Simulation summary

short-circuited capacitor of tetragonal P4mm PbZr0.5Ti0.5O3(001) with Rh-terminated RhAl(001) electrodes, 17 cation planes thick, ending in PbO, ordered alloy, CsCl-type RhAl strained to fit the film, abrupt single-domain model, planes counted from the interface that the polarization points away from
functional: r2SCAN+rVV10
remark: not checked against measurements; the electrode is strained by up to 5.2%
cation–anion polar displacement along the film normal in cation plane 13: 0.47 Å
cation–anion polar displacement along the film normal in cation plane 14: 0.35 Å
cation–anion polar displacement along the film normal in cation plane 15: 0.45 Å
cation–anion polar displacement along the film normal in cation plane 16: 0.37 Å
cation–anion polar displacement along the film normal in cation plane 17: 0.26 Å